Calculated properties

formula & symmetry & system & method & cleaving energy [J/m²] \\
\hline
monoclinic Bi2OS2 & C2/m & two-dimensional (2D) nanosheet, 2L & rVV10 & 0.54 \\
monoclinic Hf3S4SeTe & Cm & two-dimensional (2D) nanosheet, 2L & r2SCAN+D3(BJ) & 0.32 \\
TaMoS2Se2 & Pmc21 & sheet, 4 layers & rVV10 & 0.48 \\
gamma-indium(II) selenide & - & two-dimensional (2D) nanosheet, 1L & PET-MAD-S 1.6+D3(BJ) (machine-learned potential) & 0.30 \\
triclinic ZrS2Br2 & P-1 & two-dimensional (2D) nanosheet, 1L & r2SCAN+D3(BJ) & 0.23 \\
trigonal La2SnI2 & P-3m1 & two-dimensional (2D) nanosheet, 3L & HSE06+D3 & 0.16 \\
monoclinic divanadium pentoxide & C2/m & two-dimensional (2D) nanosheet, 1L & rVV10 & 0.47 \\
orthorhombic YFBr2 & Immm & two-dimensional (2D) nanosheet, 3L & rVV10 & 0.24 \\
HfTa2TiSe8 & Cm & sheet, 2 layers & r2SCAN+D3(BJ) & 0.45 \\
monoclinic TiMnSe4 & C2/m & two-dimensional (2D) nanosheet, 2L & r2SCAN+rVV10 & 0.34 \\
monoclinic ordered WS1.5Te0.5 & Cm & two-dimensional (2D) nanosheet, 3L & rVV10 & 0.56 \\
tetragonal antiperovskite Li2HOCl & - & two-dimensional (2D) nanosheet, 2L & SevenNet-l3i5+D3(BJ) (machine-learned potential) & 0.94 \\
monoclinic ordered MoSe1.5Te0.5 & Pm & two-dimensional (2D) nanosheet, 1L & r2SCAN+D3(BJ) & 0.41 \\
monoclinic Hf3Zr2S2Se8 & Cm & two-dimensional (2D) nanosheet, 2L & r2SCAN+rVV10 & 0.32 \\
monoclinic SnSSe & C2/m & two-dimensional (2D) nanosheet, 2L & r2SCAN+D3(BJ)-ATM & 0.24 \\
PdTeO3 & P21/m & sheet, 2 layers & r2SCAN+rVV10 & 0.78 \\